Computed values

According to SOGGA, monoclinic Tl2PbSe3 [No. 12] has an electronic DOS in a window of about ±0.4 eV centered on the Fermi energy of 0.438 states/eV per atom. At the PBEsol+D3(BJ) level, orthorhombic Cu3AsSe4 [No. 38] shows an electronic DOS in a window of about ±0.4 eV centered on the Fermi energy of 0.555 states/eV per atom. At the SOGGA level, hexagonal VS [No. 186] (up-down-up-down spin configuration) shows an electronic DOS in a window of about ±0.4 eV centered on the Fermi energy of 0.917 states/eV per atom, a largest atomic spin magnetic moment of 1.860 Bohr magnetons and a total energy difference ΔE relative to the FM-initialised state of -22.46 meV per V atom. At the r2SCAN level, tetragonal HfZr2NbS8 [No. 139] shows an electronic DOS in a window of about ±0.4 eV centered on the Fermi energy of 0.482 states/eV per atom.